Calculated properties

| Compound | Symmetry | System | Functional | θ<sub>CW</sub> (linear response) [K] |
|---|---|---|---|---|
| Mn<sub>9</sub>O<sub>10</sub> | P2 | transition: Curie | r2SCAN+U linear response | -640 |